Simulation summary

r2SCAN+D3(BJ)-ATM run on Na2ZrF6 (P-62m) finished: wavenumber of the lowest-lying optical phonon at the Brillouin zone centre (negative if imaginary) = 63.91 cm-1, ⟨ε_∞⟩ = 2.341, mean long-wavelength refractive index = 1.530, birefringence Δn (n_e − n_o) = 0.049
DFT-r2SCAN run on K2Na2SSe (P4mm, No. 99) finished: unit cell dimension a = 4.654 Å, length of lattice vector c = 7.561 Å, density = 2.385 g/cm3, average nearest-neighbor distance ⟨d_NN⟩ = 2.968 Å, average distance from Na to its 4 nearest neighbors = 2.853 Å
DFT (LDA) run on CaZn3Ga (I4mm, No. 107) finished: DOS near E_F (about ±0.2 eV) = 0.395 states/eV per atom
DFT-r2SCAN run on MnRh (Pm-3m, No. 221) (remark: not the ground state; doubtful) finished: frequency of the highest optical mode at Γ in the computed cell = 214.1 cm-1